Computed values

MoSi<sub>8</sub>W<sub>3</sub> (P2/m, #10), neutral Si vacancy (site 1 of 4), 24-atom supercell, referenced to the pure elements
functional: r2SCAN
formation enthalpy: 2.87 eV

SnSi5Ge6 (P3m1), neutral Ge vacancy (site 4 of 6), 36-atom cell, from the pure elements
functional: PET-OMat-S (machine-learned potential)
formation enthalpy: 2.80 eV